Simulation summary

orthorhombic NaLaSn2O6 (Imm2, No. 44); SevenNet-0 (machine-learned potential); bulk modulus B: 134 GPa
rhombohedral ordered KCl0.8I0.2 (R-3m, No. 166); PBEsol; second-order elastic constant C13: 13.10 GPa; second-order elastic constant C33: 24.45 GPa; second-order elastic constant C44: 13.38 GPa; Poisson's ratio (Voigt–Reuss–Hill average): 0.272; polycrystalline longitudinal elastic wave velocity vl: 3.520 km/s; polycrystalline transverse sound velocity: 1.970 km/s
triclinic ordered Zr0.25Ti0.75O2 (P1, No. 1), ε_biax = +1% in the (001) plane; GFN1-xTB (tight binding) (remark: doubtful: it relaxed to a cell whose proportions differ from the given one's by over 8%); atomic volume: 11.5 Å³ per atom
tetragonal ZnGa2S4 (P-42m, No. 111); PBEsol+D3 (remark: doubtful: it includes the strain energy of another functional's geometry); formation energy: -0.95 eV per atom
tetragonal Sr2GaTaO6 (I4/m, No. 87), ε_biax = -0.5% in the (001) plane; mBJ; effective mass of electrons: 1.68 m0
cubic Cd2Mn2O7 (Fd-3m, No. 227); PBE; density of states within about 0.4 eV of the Fermi energy: 0.440 states/eV per atom; spin polarization P close to the Fermi level: 95.63 %; largest atomic spin magnetic moment: 1.897 μB
tetragonal KMgScN2 (P-4m2, No. 115); PBE0+D3(BJ)-ATM; calculated energy band gap: 3.20 eV
tetragonal ordered Zr0.75Hf0.25O2 (P-4m2, No. 115), +2% equibiaxial strain in (001), other strain components zero; PBEsol; strain energy Es: 15.27 meV/atom; mean in-plane stress σ∥ (positive = tensile): 11.16 GPa